Compound  Space group  System  Functional  Remark  Result
aniline adsorbate on the otherwise clean IrO₂(110) surface  -  molecularly adsorbed at 0.83 per nm²  rev-vdW-DF2  the same calculation in r2SCAN+rVV10 missed its lab check; the thin slab distorts  adsorbate binding energy Eb (more negative = stronger binding) -3.27 eV
the reaction RhCl(CO)2* → RhCl(CO)* + CO* on Rh(111) precovered with 11.9 Al per nm²  -  1.01 nm² cell  harmonic transition-state theory on optB88-vdW//rev-vdW-DF2  the same calculation in rev-vdW-DF2 missed its lab check on clean surfaces' barriers; the search may have missed a lower arrangement of the layer; may be too fast, as any rise to the separated fragments isn't counted  log10 of the reaction probability per incident gas molecule at 300 °C 0.0
(0001) surface of β-Si₃N₄ bearing 6.0 NH₂ and 6.0 NH per square nanometer  -  band of the scissor of NH2 bonded to Si (mixed with the scissor of NH2 bonded to Hf; one mode per cell) at the reacting site before the step N-Hf(NH2)(NMe2)2* + NH3 → N-Hf(NH2)2(NMe2)* + HNMe2 (earlier: Hf(NMe2)4 binds at N-H and loses NMe2 as HNMe2, then NH3 replaces the grafted group's NMe2 with NH2, releasing HNMe2), 1.5 nm² per periodic cell  DFT-PBEsol  such values missed their lab check in r2SCAN+rVV10  harm. freq. 1459 cm⁻¹
aminated m-HfO₂(001) with 3.8 NH₂ and 3.8 OH per nm², all in bridging positions  -  recoil ejection of O from the surface, PKA: O with 3 O–Hf bonds to the surface, depth from topmost atom: 2.63 Å, direction: outward normal, cell: 1.06 nm², temperature: 0 K  r²SCAN+rVV10 on r²SCAN geometries  not checked against measurements  neutral O removal energy at frozen geometry 9.99 eV
clean m-ZrO₂(1̄11)  -  reaction Ti(NMe2)4 → Ti(NMe2)3* + NMe2* (dissociative adsorption), A_cell = 1.33 nm²  r²SCAN+rVV10  -  calculated thin-slab band gap including surface states before the reaction 4.16 eV; calculated gap between the highest occupied and lowest unoccupied levels of the thin slab at the transition state (surface states included) 2.33 eV; calculated thin-slab Eg including surface states in the adsorbed-product state 2.08 eV
second intermediate in the aqueous cleavage of the Si-Si bond of SiF2-Si on an edge of a ten-atom cage cut from silicon and capped with H, as on a (100) face (a cluster model of silicon) by water (helped by NH3)  -  3 further explicit waters, etchant at 1 mol/L, associative path; at this point: adduct  B3LYP-D4/C-PCM  -  silicon–silicon separation along the bond to the leaving group 2.365 Å; new Si–O bond length 1.699 Å; angle between the newly formed bond and the leaving-group bond 125 degrees
ZrB₂  No. 191  C diffusing interstitially, in-plane (001) diffusion, fastest direction, C kicking B out of its site  r²SCAN + harmonic transition-state theory  not checked against measurements; most of the impurity would be trapped at vacancies, so a measured diffusivity would be lower  log₁₀ D (D in m²/s) at 100 °C -23.6; log₁₀ D (D in m²/s) at 400 °C -15.8; log₁₀ D (D in m²/s) at 800 °C -12.1; activation energy for diffusion from the Arrhenius slope at 400 °C 1.31 eV; common logarithm of the diffusion frequency factor D₀ in m²/s at 400 °C -6.0
bare silicon (001) wafer surface, 2×1 reconstructed  -  reaction B2H6(g) → BH3* + BH3* (dissociative adsorption; the two halves go to opposite ends of two neighbouring dimers) at whichever two nearby dimer atoms give the lowest path (bare Si and bare Si), in-plane supercell area 2.36 nm²  RPBE//r²SCAN+rVV10  r2SCAN+rVV10 missed its lab check on barriers  relative energy of the transition state (zero = separated reactants) 0.32 eV
SiO2 on Si(001) (model 3)  -  Si atom (bonded to 1 H at 1.48 Å and 3 Si at 2.34 to 2.35 Å; bonded to the added H; 5.0 Å into the Si from the interface) at a Si vacancy with added 4 H (charge 0; 3.4 Å into the Si from the interface) in a stack  hybrid DFT (HSE06)  one small model of the interface  IAO partial charge on Si in the ground state 0.10 e
F adatom adsorbed above the outer Se atomic plane of free-standing monolayer Janus 2H-WSSe  -  -  r²SCAN+rVV10  not checked against measurements  binding energy of the free neutral atom to the sheet (positive if bound) 1.49 eV
alpha-quartz SiO₂  No. 154  C_Si–Ga_Si, most stable geometry for each charge state  DFT (r2SCAN)  not checked against measurements  relaxation volume in charge state 0 0.9 Å3
hydrogen-terminated germanium (111) with one hydrogen atom on every surface atom  -  band of the symmetric Hf-N stretch of N bonded to two C and Hf (mixed with the rock of CH3 bonded to N; symmetric N-C stretch of CH3 bonded to N; one mode per cell) at the reacting site after the step Ge-H* + Hf(NMe2)4 → Ge-Hf(NMe2)3* + HNMe2, 1.2 nm² per periodic cell  rev-vdW-DF2  the product may have lower forms  harm. freq. 525 cm⁻¹
Aurivillius-phase SrBi2Ta2O9  Cmc21  Ca on Bi's site, with the pure elements as reservoirs  hybrid DFT (HSE06)  not checked against measurements  formation energy with the Fermi level at midgap -3.53 eV; favored charge state for the Fermi level at the gap center -1 e; ΔEf(q = +1) with the Fermi energy at the VBM -3.56 eV; ΔEf(q = -1) with the Fermi energy at the VBM -1.65 eV
HfZrO₄  No. 65  point defect Mnᵢ  DD-RSH-CAM  -  Mn–O nearest-neighbour bond length for charge -1 2.02 Å; Mn–O nearest-neighbour bond length for charge -3 2.03 Å
gaseous Si(SiH3)F  -  name: fluoro(silyl)silicon  binary-encounter-Bethe (BEB) theory on G0W0 levels//ωB97X-D3(BJ)  not checked against measurements  k_ion (Maxwellian electrons, kBT = 2 eV) 4.3e-16 m³/s; k_ion (Maxwellian electrons, kBT = 3 eV) 2.9e-15 m³/s; k_ion (Maxwellian electrons, kBT = 5 eV) 1.6e-14 m³/s; k_ion (Maxwellian electrons, kBT = 10 eV) 7.4e-14 m³/s
AlN (101̄0) face with all top aluminum sites singly occupied by NH₂ and all top nitrogen sites singly occupied by hydrogen  -  surface N atom (bonded to H and Al, and to Si of the adsorbate; accepting an H bond from N; level with the adsorbate-free surface's top heavy atom) beside the adsorbed product of the step N-H* + SiCl4 → N-SiCl3* + HCl, surface concentration Γ = 1.08 nm⁻²  r²SCAN+rVV10  the product may have lower forms  length of the N–H bond 1.02 Å; length of the N–Al bond 1.82 Å; N–Si bond length to the adsorbate 1.71 Å; d(H···A) of the H-bond accepted from N 2.24 Å
W(CO)₆ on GaN(0001), top Ga atoms three-quarters NH₂-terminated and one-quarter NH₃-terminated  -  molecularly adsorbed at 0.95 per nm²  r²SCAN+rVV10  the slab has an unscreened polarization field  surface distortion energy 0.01 eV; adsorbate deformation energy 0.01 eV; adsorbate-surface interaction energy relative to the deformed fragments -0.50 eV; ΔEc,nl on adsorption (nonlocal dispersion term) -0.34 eV
MgZnSe₂  No. 115  point defect Ti_Zn, ordered phase of the alloy  DD-RSH-CAM  this method missed its lab check  most positive stable charge 2 e; lowest stable net charge 0.00 e
amorphous In-Ga oxide (In:Ga = 1:2)  -  Ga atom (bonded to 4 O and 1 H; to 4 O without the defect; 1.89 Å from the defect) at interstitial H (charge -1; as H on metal; nearest metals In at 1.8 Å, Ga at 1.9 Å, Ga at 2.6 Å, In at 2.7 Å and Ga at 3.2 Å)  LAK on r²SCAN geometries  such values missed their lab check; a learned potential made the glass; usually not the lowest form at this charge  ⁷¹Ga NMR quadrupolar coupling parameter C_Q 20.7 MHz
cassiterite (SnO₂)  -  point defect Mg_Sn, 1 × 10²⁰ cm⁻³ defects in the -1 charge state, 1 unpaired electron each, excluding scattering by free carriers  HSE06 (partly with r²SCAN force constants) + T-matrix and Boltzmann transport  the same calculation in r2SCAN missed its lab check on dopants that give free carriers; leaves out scattering by the defect's spin or reorientation; the change in the bonds probably reaches beyond the atoms calculated  average mass-only phonon-defect scattering rate at 1.5 THz 0.44 ns⁻¹; average mass-only phonon-defect scattering rate at 2 THz 1.4 ns⁻¹; average mass-only phonon-defect scattering rate at 3 THz 7.7 ns⁻¹; average mass-only phonon-defect scattering rate at 4 THz 27 ns⁻¹; average mass-only phonon-defect scattering rate at 6 THz 60 ns⁻¹; average mass-only phonon-defect scattering rate at 8 THz 33 ns⁻¹
amorphous indium gallium zinc oxide with an atomic ratio of In:Ga:Zn = 1:4:1  -  O atom (bonded to 2 In and 1 Ga; to 2 In, 1 Ga and 1 Zn without the defect; 3.07 Å from the defect) at an O vacancy (charge +2; the missing O was bonded to 2 Ga and 1 Zn; nearest metals Zn at 2.0 Å, Ga at 2.4 Å, Ga at 3.0 Å, Zn at 3.5 Å and In at 3.6 Å)  DFT (r2SCAN)  such values missed their lab check; a learned potential made the glass  NQCC C_Q for ¹⁷O 4.12 MHz; EFG asymmetry parameter η 0.11
Al(acac)(CH₃)₂(ads) → Al(CH₃)₂(ads) + acac(ads) on Mo(111)  -  acac: acetylacetonate  harmonic transition-state theory on optB88-vdW//rev-vdW-DF2  the same calculation in rev-vdW-DF2 missed its lab check on barriers  log10 k_fwd (s⁻¹) at 200 °C 7.2; log10 k_fwd (s⁻¹) at 300 °C 8.2; log10 k_fwd (s⁻¹) at 400 °C 8.9; log10 of the reverse rate constant in s⁻¹ at 300 °C, per site at unit coverages 8.0
Al(CH3CH(CH2)CH3)2(Me-amd) adsorbed on Al-terminated RuAl(100)  -  Me-amd: N,N'-dimethylacetamidinate  r²SCAN+rVV10//rev-vdW-DF2  the same calculation in rev-vdW-DF2 missed its lab check on binding energies  harmonic-oscillator adsorption free energy at 10 Pa, 300 °C 0.08 eV
hydroxylated α-Al₂O₃(0001) slab carrying 15.3 bridging OH groups per square nanometer of surface  -  surface O atom (bonded to H and 2 Al, and to Cu of the adsorbate; donating 2 H bonds to O; level with the adsorbate-free surface's top heavy atom) beside the adsorbed product of the step O-H* + [Cu(iPr-amd)]2 → O-Cu2(iPr-amd)* + HiPr-amd (iPr-amd = N,N'-diisopropylacetamidinato), surface concentration Γ = 0.73 nm⁻²  PBEsol ΔSCF on r²SCAN+rVV10 geometries  its lab check passed, but had no case like this; the product may have lower forms  O 1s BE (vs. E_vac of the adsorbate-free surface, one-point calibration to experiment) 536.06 eV; O 1s binding energy shift relative to the substrate peak 1.72 eV
CuAu  P4/mmm  (111) surface, L10 structure, 15.6 Å slab, relaxed in the 1×1 cell, cut between atomic planes 2.23 Å apart, with Cu and Au outermost on both sides, for the Au atom 2.33 Å below the outermost atom  DFT (r2SCAN)  -  outward displacement from the ideal bulk position -0.04 Å; in-plane displacement from the bulk position 0.15 Å; net Bader charge -0.33 e; shortest Au-Cu interatomic distance 2.661 Å
structurally distorted (100)-oriented cubic TaN with a bare surface  -  C atom (bonded to H, C and N, and to Ta of the surface; one of 2 alike) of intact adsorbed pyrrole, surface concentration Γ = 0.65 nm⁻²  r²SCAN ΔSCF on r²SCAN+rVV10 geometries  its lab check passed, but had no case like this; the thin slab distorts; the surface is metastable, as it has a lower form; the slab is probably too thin, so it may be 0.4 eV off  BE(C 1s) relative to the Fermi edge with single-line experimental calibration 284.99 eV
amorphous Ga-Zn-O with Ga:Zn = 1:2  -  Ga atom (bonded to 4 O; 3.02 Å from the defect) at interstitial H (charge -1; as a hydroxyl; nearest metals Zn at 2.3 Å, Zn at 2.4 Å, Zn at 2.6 Å, Zn at 2.7 Å and Ga at 3.0 Å)  DFT (r2SCAN)  such values missed their lab check; a learned potential made the glass; metals trap two of the electrons, and in HSE06 such forms are almost never as stable as charge +1; includes a lasting rearrangement of the glass  ⁷¹Ga NMR quadrupolar coupling parameter C_Q 20.5 MHz; EFG asymmetry parameter η 0.51
KTaO₃ (perovskite, 8 f.u. cell, 6 Na in place of K)  -  SQS, no configurational averaging, zero stress, space group: P42mc  HSE06 on r²SCAN+rVV10 geometries  not checked against measurements  calculated energy band gap 3.90 eV
amorphous In-Zn oxide (In:Zn = 1:3)  -  O atom (bonded to 2 In and 2 Zn; 2.45 Å from the defect) at an O vacancy with one H 4.1 Å away (charge -1; as H on metal; the missing O was bonded to 1 In and 3 Zn; the metals nearest to the vacant site are In at 1.4 Å, Zn at 1.8 Å, Zn at 2.1 Å, Zn at 2.7 Å and Zn at 3.3 Å)  DFT (r2SCAN)  such values missed their lab check; a learned potential made the glass; it may ionize in a larger cell; metals trap two of the electrons, and in HSE06 such forms are almost never as stable as charge +1; the sign means little, as η is near 1  NQCC C_Q for ¹⁷O 1.58 MHz; EFG asymmetry parameter η 1
H interstitial in amorphous Ga-Sn-O (Ga:Sn = 1:1)  -  -  DFT (r2SCAN)  a learned potential made the glass; not checked against measurements  inter-site standard deviation of the lowest single-step proton migration barrier between O atoms, charge +1 0.22 eV
adsorbate-free Ir(111)  -  C atom (bonded to H, 2 C and Hf) of intact adsorbed HfCp(NMe2)3, surface concentration Γ = 0.98 nm⁻²  RPBE ΔSCF on r²SCAN+rVV10 geometries  its lab check passed, but had no case like this; partly dissociated, with a bond stretched by over 18%  BE(C 1s) relative to the Fermi edge with single-line experimental calibration 283.67 eV
monoclinic Ga₂O₃  -  point defect S_O, 3-coordinate O site, mean O–Ga bond length 1.91 Å, spin-only moments 1 μB (charge +1) and 0 μB (charge 0)  DFT (r2SCAN)  one charge is never the lowest (negative U); such values missed their lab check  effective phonon frequency ħΩ for charge state +1 in the +1/0 configuration coordinate diagram 26 meV; relaxation energy in charge state 0, from the equilibrium geometry of charge state +1 0.85 eV; SHR in charge state 0, from the geometry of charge state +1 22; effective phonon frequency ħΩ for charge state 0 in the +1/0 configuration coordinate diagram 30 meV; emission FWHM at 0 K for electron capture in charge state +1 0.48 eV